DFT results

Within PBEsol, orthorhombic ordered Hf0.5Zr0.5O2 (010) [Pmmn] (film thickness 7.1 Å) is found to have an ionization energy of 5.84 eV.
Within r2SCAN, rhombohedral HfZrCN (11-20) [R3m] (film thickness 9.7 Å) is found to have a work function of 3.08 eV.
An antimony atom occupying a tantalum lattice site (SbTa) in trigonal ZrTaTe4 [P-3m1] (1 in every 4 substituted) was studied in rev-vdW-DF2, where its substitution energy equals 1.08 eV.
A neutral arsenic vacancy defect (VAs) (site 1 of 5) in trigonal Al6PAs5 [P3m1] (supercell size: 36 atoms) was studied in LAK, where its net spin moment of the cell equals 1 μB and its largest spin moment on one atom equals 0.088 μB.
Within revPBE, Pb substituting for V in VInB2O6 [R-3] (1 in 4) is found to have a calculated gap between filled and empty levels of 0.000 eV.
orthorhombic Hf2ZrTi2N5 (010) [Imm2] (film thickness 8.8 Å) was studied in LDA, where its density of states within about 0.2 eV of the Fermi level equals 0.447 states/eV per atom.
Within PBE, a neutral Si vacancy (site 1 of 2) in GeSi2N4 [Cc] (28-atom cell) is found to have a net spin moment of the cell of 3.999 μB and a largest spin moment on one atom of 0.276 μB.
Within PBEsol+D3, monoclinic RbAuBr3 (010) [C2/m] (film thickness 7.5 Å) is found to have an electron affinity of 5.26 eV.
SnGeSi2O8 [P1] was studied in r2SCAN (remark: doubtful: it includes the strain energy of another functional's geometry), where its energy of mixing from GeSiO4 and SnSiO4 in the C2 structure equals -5.851 meV/atom.
A two-dimensional structure of tetragonal MgSn3O4 [I4mm] (1 layer thick) was studied in HSE06@PBE (remark: doubtful), where its ionization energy equals 5.19 eV.
Within MACE-MPA-0 (machine-learned potential), orthorhombic aluminium niobate [Cmmm] is found to have a volume of 10.7 Å³ per atom.
Within LAK, cubic rubidium chloride (110) [Pm-3m] (film thickness 13.7 Å) is found to have an ionization energy of 5.87 eV.
zinc blende silicon carbide (110) (H-terminated 10.8 Å slab) was studied in HSE06@PBE, where its electron affinity equals 2.90 eV.
Within PBE, the (100) surface of InAlO3 [C2/m] (6.3 Å film) is found to have a calculated smallest direct gap of 2.718 eV.
Within PBE, a neutral native tin interstitial (Sn_i) in monoclinic PdCu4Al4Sn [Cm] (30-atom cell, chemical potentials of the pure elements) (remark: doubtful: it includes the strain energy of another functional's geometry) is found to have a formation energy of 3.46 eV.
Within PBEsol, Cd substituting for In in orthorhombic InS [Pnnm] (25% Cd) is found to have a lattice constant a of 3.907 Å, a lattice constant b of 11.27 Å, a lattice constant c of 3.866 Å, a mean distance from the doped site to its 4 nearest neighbours of 2.700 Å and a change in volume per atom of -7.862 %.
Within PET-OMat-S (machine-learned potential), ZrFePdSi2 [I-4m2] is found to have a formation energy of -0.68 eV per atom.
Within PBEsol, trigonal Ru2PtNi (11-20) [P3m1] (film thickness 5.4 Å) is found to have a surface energy of 3.00 J/m².
MnP-type iridium monosilicide (001) [Pnma] (film thickness 12.5 Å) was studied in PET-OMat-S (machine-learned potential), where its surface energy equals 1.93 J/m².
Within RPBE, rutile germanium oxide (100) [P42/mnm] (film thickness 11.1 Å) is found to have a calculated smallest direct gap of 2.114 eV. Experimentally, bulk GeO2 (rutile, P42/mnm) has a band gap of 4.68 eV.
A neutral hafnium vacancy defect (VHf) in trigonal ordered Hf0.5Zr0.5S2 [P-3m1] ((0001) biaxial strain ε = +1.5%, 24-atom cell, relative to the pure elements) was studied in vdW-DF-cx, where its formation energy equals 7.48 eV.
Within r²SCAN+D3(BJ), an iodine atom occupying a tellurium lattice site (ITe) (site 1 of 2) in trigonal ordered AlTe0.5Se0.5 [P3m1] (1 in every 8 substituted) is found to have a lattice constant a of 3.904 Å, a lattice constant c of 16.90 Å, a mean distance from the doped site to its 3 nearest neighbours of 2.881 Å and a change in volume per atom of -0.193 %.
tetragonal Si3CGe2 [I-4m2] was studied in PBEsol, where its density of states within about 0.4 eV of the Fermi level equals 0.133 states/eV per atom.
A neutral tungsten-on-niobium antisite (WNb) in trigonal NbWS3Te [P3m1] (biaxially strained by +0.8% in the (0001) plane (ordered-cell indices), supercell of 24 atoms) was studied in rev-vdW-DF2, where its mean outward shift of the defect site's first shell of neighbours equals -0.040 Å and its largest shift of a host atom equals 0.042 Å.